Computed values

crystal; symmetry; system; functional; remark; result
Pb2Sn2S3Te; Amm2; -; r²SCAN+rVV10; -; E_form -0.6 eV atom⁻¹
TaVSn2Se8; P-1; -; r²SCAN+D3(BJ)-ATM; doubtful: it includes the strain energy of another functional's geometry; ΔH_mix relative to TaSnSe4 (C2/m) and VSnSe4 (C2/m) -23.79 meV per atom
MgRh3B; Pm-3m; neutral antisite B on the Rh sublattice (B_Rh), 35-atom supercell; r²SCAN; -; "average outward breathing displacement of the defect's nearest neighbours -1.103 angstrom; largest displacement magnitude among host-lattice atoms 1.162 angstrom"
stannite-type Cu2ZnSnS4; -; -; SCAN0; -; "theoretical max. energy gap near EF 2.037 eV; theoretical HOMO-LUMO energy gap ΔEHL 2.037 eV"
MoNi2; I4/mmm; -; GGA-PBEsol; -; V/N 12 Å3/atom
Sc3NO3; P2_1/m; H-on-O substitution (H_O) (site 3 of 3), 1/12 substitution; r²SCAN; -; "lattice parameter a 5.930 angstrom; unit-cell edge length b 3.163 angstrom; unit cell dimension c 8.719 angstrom; average of the 5 shortest interatomic distances from the doping site 2.271 angstrom; change in average atomic volume 0.163 %"
Li2TlAsI6; R-3; -; MS0; -; direction-averaged hole mass mh (harmonic mean) 0.574 m0
AgInSe2O8; C2/m; S-on-O substitution (S_O) (site 2 of 3), 1/32 substitution; r²SCAN; -; substitution energy 1.6 eV
Ca2MgRh3; P6_3/mmc; (10-10)-oriented surface, t_film = 14.2 Å; r²SCAN; -; work function φ 2.9 eV
KZrF5; Immm; (100)-oriented surface, t_film = 10.4 Å; r²SCAN-L; -; ionization potential 7.8 eV
V2Pt3Se5Te5; Cm; atomically thin sheet, N = 2 layers; r²SCAN+D3(BJ); -; energy of cleavage 0.5 J m⁻²
Cd3ZnS3Te; P1; Ag substituting for Cd (site 2 of 6), 1 in 12; HSE; doubtful; substitution energy 1.6 eV